{"formula": "TiSi2", "sg": "Fddd", "case": "free-standing 0.87 nm thick (111) film, with a the shortest axis and c the longest, 14 atomic layers, both faces Si-terminated and cut 0.28 Å above the next Si layer, with 4.4 F atoms/nm² adsorbed in an ordered layer on the top face", "xc": "RPBE on rescaled r²SCAN geometries", "remark": "not checked against measurements; for the clean film: partly reconstructed from the ideal cut", "fluorine adsorption energy ΔE_ads per adatom (referenced to ½ F₂, negative if favorable, without zero-point correction) [eV]": -3.65}
{"formula": "NbAs", "sg": "I41md", "case": "free-standing 1.13 nm thick (112) film, 10 atomic layers, unlike faces with the top one Nb-terminated, with 3.2 F atoms/nm² adsorbed in an ordered layer on the top face", "xc": "DFT (r2SCAN)", "remark": "not checked against measurements; magnetic here, unlike the bulk, perhaps spuriously", "fluorine adsorption energy ΔE_ads per adatom (referenced to ½ F₂, negative if favorable, without zero-point correction) [eV]": -4.85}